Crystal & Symmetry & Case & Method & Result & experiment \\
\hline
Cs3CuGe4 & Pmmn & - & r²SCAN & V/N 36 Å³/atom & - \\
CsPbSF & Pmn21 & - & r²SCAN & formation enthalpy -1.7 eV/atom & - \\
rhombohedral germanium(II) telluride & - & - & r²SCAN with spin-orbit coupling & valence-band-edge spin splitting calculated with r²SCAN 175 meV; CBM spin splitting (r2SCAN) 40 meV; Rashba parameter at the conduction band minimum (r2SCAN) 0.95 eV Å; fraction of the CBM spin texture along a single axis (r2SCAN) 79 %; valley splitting at the valence band maximum (r2SCAN) 175 meV & - \\
Na2CdSiS4 & I-4 & - & r²SCAN & formation enthalpy -1.1 eV/atom & - \\
AlNaSiO4 & I-4 & - & r²SCAN & volumetric mass density 2.55 g/cm3; formation energy with respect to competing phases 25 meV/atom; cohesive energy per atom 5.91 eV/atom & AlNaSiO4 (nepheline, hexagonal, P63): density 2.62 g/cm³ (294 K) \\
Li7Si2 & R-3m & - & r²SCAN & volumetric mass density 1.35 g/cm3; formation energy with respect to competing phases 72 meV/atom; cohesive energy per atom 2.45 eV/atom; total DOS at the Fermi energy 0.19 per eV per atom & Li7Si2 (Pbam): density 1.292 g/cm³ \\
LaMo2Si2B & P4/mmm & - & r²SCAN & V/N 17 Å³/atom & - \\
Ra8ZrSn3O16 & Immm & no spin & r²SCAN & volumetric mass density 8.50 g/cm3; cohesive energy per atom 5.28 eV/atom & - \\